Task: estimate the DD-r2SCAN result for a defect pair of a substitutional Lu impurity at the Hf site and an O vacancy (Lu_Hf–V_O) in monoclinic HfO2 (P21/c, No. 14) (lowest-energy configuration for each charge state) (remark: the supercell may bias an open shell's anisotropy; not checked against measurements).
Answer: lowest eigenvalue of the elastic dipole tensor in charge state 0 (positive for lattice expansion) 2.3 eV, median of the three elastic dipole tensor eigenvalues for the defect with charge 0 (positive when the crystal tends to expand) 2.9 eV and largest principal value of the elastic dipole tensor in charge state 0 (positive for lattice expansion) 5.6 eV

Q: What does optB88-vdW//rev-vdW-DF2 give for adsorbed Al(C2H5)Cl2 on Al/Ru-terminated RuAl(110) (remark: the same calculation in rev-vdW-DF2 missed its lab check on binding energies)?
A: The harmonic Gibbs free energy of adsorption at 10 Pa and 200 °C is -0.96 eV, the harmonic Gibbs free energy of adsorption at 10 Pa and 300 °C is -0.68 eV and the harmonic Gibbs free energy of adsorption at 10 Pa and 400 °C is -0.40 eV.

Q: What does r²SCAN give for a defect pair of a substitutional Ge impurity at the Zr site and a substitutional Ti impurity at the Zr site (Ge_Zr–Ti_Zr) in monoclinic O2Zr (net charge -2 e) (remark: such values missed their lab check)?
A: The initial-state ΔE_B(O 1s) w.r.t. perfect crystal (one atom at r = 2.9 Å from defect center, higher-valued of 2 site types at this r) is -0.19 eV, the initial-state shift in O 1s core-electron binding energy (ΔCEBE) from its perfect-crystal value, for a single atom 3.2 Å from the defect center is -0.74 eV, the initial-state shift in O 1s core-electron binding energy (ΔCEBE) from its perfect-crystal value, for a single atom 3.6 Å from the defect center is -0.77 eV, the initial-state shift in O 1s core-electron binding energy (ΔCEBE) from its perfect-crystal value, for a single atom 3.7 Å from the defect center is -0.42 eV, the initial-state shift in O 1s core-electron binding energy (ΔCEBE) from its perfect-crystal value, for a single atom 3.9 Å from the defect center is -0.31 eV and the initial-state shift in O 1s core-electron binding energy (ΔCEBE) from its perfect-crystal value, for a single atom 4.0 Å from the defect center is -0.74 eV.

Task: estimate the HSE06 on r2SCAN geometries result for the nearest metal to an H on metal at an O vacancy holding two H (charge 0) in amorphous In-Ga-Zn-O (In:Ga:Zn = 1:2:1) (remark: such values missed their lab check; a learned potential made the glass; some sites include a lasting rearrangement of the glass).
Answer: ⁷¹Ga nuclear quadrupole coupling constant C_Q (largest absolute value, 9 sites with Ga in that position) 26.5 MHz, std. dev. (1σ) of abs(C_Q) for ⁷¹Ga over 9 sites where the atom is Ga 6.8 MHz, mean absolute quadrupolar coupling constant C_Q (e²qQ/h) of ⁷¹Ga over the 5 sites with 3 O and 1 H neighbours 20.3 MHz and mean absolute quadrupolar coupling constant C_Q (e²qQ/h) of ⁷¹Ga over the 4 sites with 4 O and 1 H neighbours 17.4 MHz

Q: What does PBE0-D3(BJ)/SMD//B3LYP-D4 give for the aqueous cleavage of the Si-N bond of Si(NH2)(OH)2-NHSiH3 (a cluster model of silicon nitride) by H2F3⁻ (3 further explicit waters, etchant at 1 mol/L, associative path) (remark: this method missed its lab check; probably overstates the barrier, as another protonated group would leave first; ωB97M-V's Si-N barriers are far below those from measured etch rates)?
A: The ΔG‡ at 25 °C (maximum rise in G from the reactants or any prior minimum) is 32.9 kJ mol⁻¹ and the log₁₀(k_TST/s⁻¹) per bond (25 °C, [etchant] = 1 M) is 7.0.

Task: estimate the ωB97M-V//r2SCAN+rVV10 result for iPrOH adsorbed on GaN(0001), with NH2 on three in four of the top Ga atoms and NH3 on the rest (associative (non-dissociative) adsorption at 0.95 nm⁻²) (remark: not checked against measurements; the slab has an unscreened polarization field).
Answer: adsorption energy, defined as E(adsorbate/surface) − E(surface) − E(free adsorbate) -0.49 eV

Q: What does transition-state theory with Eckart tunneling on r2SCAN-D4//ωB97X-D3(BJ) give for the gas-phase abstraction Hf(N(CH3)2)4 + CH3 → Hf(CH3NCH2)(N(CH3)2)3 + CH4 (remark: not checked against measurements)?
A: The log10(k_∞/cm³ molecule⁻¹ s⁻¹) at 100 °C is -14.6, the log10(k_∞/cm³ molecule⁻¹ s⁻¹) at 200 °C is -14.3, the log10(k_∞/cm³ molecule⁻¹ s⁻¹) at 300 °C is -14.0 and the log10(k_∞/cm³ molecule⁻¹ s⁻¹) at 400 °C is -13.7.

Q: What does r2SCAN+rVV10 give for initially pristine α-MoO3(010) with HF adsorbed at 7.0 nm⁻² (1.29 nm² supercell) (remark: a rebuilt layer, which a real surface needn't reach; the slab may be too thin)?
A: The Bader charge before modification (mean), lifted surface O bonded to 3 added H is -1.05 e and the mean net Bader charge after modification, lifted surface O atoms bonded to 3 added H atoms is -1.22 e.

Task: estimate the HSE06 on r2SCAN geometries result for an O atom (bonded to 3 In and 1 Zn; 2.83 Å from the defect) at interstitial H (charge -1; as a hydroxyl; nearest metals In at 2.3 Å, Zn at 2.3 Å, Zn at 2.6 Å, In at 2.7 Å and In at 2.8 Å) in amorphous In-Ga-Zn-O (In:Ga:Zn = 3:1:1) (remark: such values missed their lab check; a learned potential made the glass; it may ionize in a larger cell; metals trap two of the electrons, and in HSE06 such forms are almost never as stable as charge +1).
Answer: nuclear quadrupole coupling constant C_Q of ¹⁷O 2.63 MHz

Task: estimate the PBEsol result for Cr solute at the Σ3 (111)[1-10] STGB in fcc Cu (solute concentration at the boundary of 1 atom/0.66 nm²) (remark: only its sign in r2SCAN was checked against measurements).
Answer: Rice-Wang embrittlement energy per solute atom, signed negative for embrittlers and positive for cohesion enhancers, solute at its lowest-energy site on either fracture surface 0.05 eV

Task: estimate the r2SCAN+rVV10//rev-vdW-DF2 result for a NiCl2 adsorbate on Si-terminated NiSi2(111) bearing 8.7 Cl atoms nm⁻² (supercell area of 1.15 nm²) (remark: the same calculation in rev-vdW-DF2 missed its lab check on clean surfaces; the surface itself rearranges).
Answer: energy of adsorption (negative = exothermic) -0.39 eV

Q: What does PW6B95-D3(BJ)//ωB97X-D3(BJ) give for the gas-phase protolysis WCl4F2 + HF → WCl3F3 + HCl (remark: the same calculation in ωB97M-V missed its lab check on transition metals' reaction enthalpies)?
A: The ΔH_r(T = 298 K) is -25.2 kJ mol⁻¹.

Q: What does r2SCAN+rVV10//rev-vdW-DF2 give for dissociation of adsorbed HF into F* and H* on Rh(111) at a F precoverage of 11.9 nm⁻² (supercell area of 1.01 nm²) (remark: not checked against measurements; an adsorbed state may be short-lived; the slab's lower magnetic state isn't used)?
A: The ΔE of reaction with adsorbates at infinite separation is 2.19 eV.

Q: What does rev-vdW-DF2 give for adsorbed IrCl(CO)3 on IrAl(110) (mixed Al/Ir termination, Cl precoverage 5.9 nm⁻²) (supercell area of 1.02 nm²) (remark: this method missed its lab check on clean surfaces; the layer rearranges into a higher form than its reference, and a lower one may exist; an adsorbed state may be short-lived; it may split as it lands)?
A: The change in adsorption energy relative to the clean surface (positive = weaker binding) is 0.89 eV.

Task: estimate the ωB97M-V//r2SCAN+rVV10 result for the reaction AsH3(g) + CH3* → AsH2* + CH4(g) (exchange with a surface group; the molecule's H atom bonds to the surface group's C atom, and the rest of the molecule stays on the surface) at a surface In atom on otherwise clean 2×2-reconstructed InP(111)A (neighbouring P capped by H, 1.80 nm² simulation cell) (remark: not checked against measurements).
Answer: adsorption energy before reaction (negative if bound) -0.48 eV, E(separated products) − E(separated reactants) -1.12 eV, reaction energy from separated reactants to adsorbed products, before desorption -1.31 eV and desorption energy E_des (gaseous product) 0.19 eV

Task: estimate the rev-vdW-DF2 with HSE06 band edges result for a substitutional vanadium impurity at the Ti site in tetragonal O3PbTi (P4mm, No. 99) (Δμ_i = 0 for all elements, relative to the elemental phases) (remark: not checked against measurements).
Answer: formation energy with the Fermi level at midgap 2.09 eV and most stable charge state with the Fermi level at midgap 1 e